DFT results

diamond (carbon), Ti_{C} center, uncharged defects, concentration 1×10^20 cm^-3 / r²SCAN + T-matrix and Boltzmann transport (remark: this method missed its lab check) / avg. phonon-defect scattering rate (ΔM only, f = 4 THz): 0.46 ns⁻¹ / avg. phonon-defect scattering rate (ΔM only, f = 6 THz): 3.1 ns⁻¹ / avg. phonon-defect scattering rate (ΔM only, f = 8 THz): 17 ns⁻¹ / avg. phonon-defect scattering rate (ΔM only, f = 12 THz): 310 ns⁻¹ / avg. phonon-defect scattering rate (ΔM only, f = 16 THz): 100 ns⁻¹ / avg. phonon-defect scattering rate (ΔM only, f = 24 THz): 73 ns⁻¹
Al substituting for one Ni atom at a depth of 1.4 Å in Al-terminated NiAl(100) / rev-vdW-DF2 / vertical offset of Al above the highest atoms of the clean substrate: -1.21 angstrom / off-site relaxation distance of aluminum: 0.15 angstrom / r(Al–nearest Ni): 2.55 angstrom / Al-to-nearest-Al distance: 2.63 angstrom / QTAIM charge of Al: 0.61 e / maximum host-atom displacement: 0.40 angstrom
(210)-cut slab of B1-MgO (Fm-3m) with 5 cationic layers and vacuum on both sides, unpassivated / one-shot HSE06 on r²SCAN+rVV10 orbitals and geometries (remark: not checked against measurements; the k-mesh can miss a band edge) / average ionization potential of the two surfaces: 6.30 eV / depth of the conduction band minimum below the vacuum level, averaged over both faces: 2.12 eV / calculated band gap (counting any surface states): 4.18 eV
gas-phase negative ion formation via e⁻ + PS2 → PS + S⁻ / r²SCAN-D4//ωB97X-D3(BJ) (remark: not checked against measurements) / 0 K thermochemical threshold energy: 1.39 eV
gas-phase reaction InMe3(OH2) → InMe3 + H2O / a collision-limit estimate on CCSD(T)//PBE0-D3(BJ) (remark: not checked against measurements; at the collision or kT/h limit) / log₁₀ of the upper-bound high-pressure-limit rate coefficient in s⁻¹ at 400 °C: 13.1
ZnO(0001) (wurtzite, hydroxylated, bridging OH 5.6/nm²), band of the bend of OH bonded to three Zn (the lower in wavenumber of 2 such; one mode per cell) at the reacting site before the step O-H* + SiMe3(NMe2) → O-SiMe3* + HNMe2, A_cell = 1.1 nm² / r²SCAN+rVV10 (remark: such values missed their lab check in r2SCAN+rVV10; the slab has an unscreened polarization field; less sure, as it couples to atoms that were held) / harmonic vibrational wavenumber ν̃: 448 cm-1 / harmonic vibrational frequency upon H-to-D isotopic substitution: 352 cm-1
single gas-phase pair of neutral Ne and Ru atoms, zero of energy at infinitely separated atoms, lowest electronic state obtained / scalar-relativistic LDA (remark: not checked against measurements) / interatomic potential at 1.8 Å: 1.795 eV / interatomic potential at 2 Å: 0.842 eV / interatomic potential at 2.2 Å: 0.332 eV / interatomic potential at 2.4 Å: 0.116 eV / interatomic potential at 2.6 Å: 0.022 eV / interatomic potential at 2.8 Å: -0.018 eV
gas-phase DEA channel SiCl2(NCO) + e⁻ → SiCl2⁻ + NCO / B2GP-PLYP-D3(BJ)//ωB97X-D3(BJ) (remark: not checked against measurements) / 0 K thermochemical threshold energy: 2.14 eV